According to ωB97X-D3(BJ), gaseous SnCl3(OSiMe3)⁺ (doublet, cation of: trichloro(trimethylsiloxo)tin) has a Hirshfeld spin population on the trimethylsiloxo ligand of 1.